According to r²SCAN with HSE06 band edges, an O self-interstitial in CaGeO<sub>3</sub> wollastonite (#2) has a trap level E<sub>t</sub> − E<sub>v</sub> (2+/+) of 1.06 eV, a trap depth E<sub>c</sub> − E<sub>t</sub> (2+/+) of 4.36 eV, a trap level E<sub>t</sub> − E<sub>v</sub> (+/0) of 1.66 eV, a trap depth E<sub>c</sub> − E<sub>t</sub> (+/0) of 3.76 eV, a trap level E<sub>t</sub> − E<sub>v</sub> (0/2-) of 2.74 eV and a trap depth E<sub>c</sub> − E<sub>t</sub> (0/2-) of 2.68 eV.
At the r²SCAN with HSE06 band edges level, a substitutional Pm impurity at the In site in CuZn<sub>2</sub>InSe<sub>4</sub> (#121) (in the growth that favours it most) shows a defect formation enthalpy with the Fermi energy at midgap of 1.25 eV.
According to HSE, the (010) surface of Ga<sub>2</sub>AlAsSe<sub>3</sub> (#8) (outermost layer Ga<sub>2</sub>AlAsSe<sub>3</sub>, subsurface Ga<sub>2</sub>AlAsSe<sub>3</sub>, from the bulk band edges) has an EA of 4.2 eV.
At the r²SCAN with HSE06 band edges level, a substitutional vanadium impurity at the As site in Ga<sub>2</sub>Al<sub>2</sub>As<sub>2</sub>O<sub>9</sub> (#55) shows an emission FWHM at 300 K for electron capture in charge state +1 of 0.77 eV.